Task: estimate the HSE06@PBE result for the (110) surface of zinc-blende InP (space group F-43m) (4.2 Å film).
Answer: calculated bandgap energy 2.38 eV
As measured, bulk InP (F-43m) has a band gap of 1.35 eV (300 K).

Q: What does GGA-PBE give for Ga3In3B2N8 (space group No. 8)?
A: The calculated bandgap energy is 0.18 eV.

Task: estimate the GGA-PBE result for LiAg3C2O6 (space group P1).
Answer: calculated bandgap energy 0.98 eV

Q: What does GGA-PBE give for antifluorite K2Se?
A: The calculated bandgap energy is 2.09 eV.